Task: estimate the transition-state theory on r2SCAN+rVV10 result for the reaction HfCl4 → HfCl3* + Cl* at a full inhibitor layer of butanethiol (bound by BuSH → C4H9S* + ½ H2; 6.1 per nm²), less one molecule per cell, on bare (110) face of tungsten (1.48 nm² supercell, gas pressure 10 Pa) (remark: not checked against measurements; from a constrained structure, not a true saddle; the inhibitors move aside, over an unknown barrier; the reference layer relaxed to a lower form; the top may be a constrained point on the way into the layer; the top of the way in, as none of the reaction's own was located; with estimated vibrations).
Answer: base-10 logarithm of the Arrhenius A factor for reaction from the adsorbed precursor state in s⁻¹ at 250 °C 12.1 and log k (base 10, k in s⁻¹) for the surface reaction from the adsorbed state at 250 °C 2.3